First-principles data

Compound & Space group & Theory & Result \\
\hline
RbLi6(BO3)2F & Pnma & DFT (r2SCAN) & electron effective mass along b 0.56 m_e; m$_e$*[100] 0.65 m_e; effective electron mass in the c direction 0.70 m_e \\
Na2Cd2TeO6 & C2/m & DFT (r2SCAN) & electron effective mass m$_e$* at 2° from the (001) normal 0.46 m_e; effective mass of electrons in the plane perpendicular to that direction 0.33 m_e \\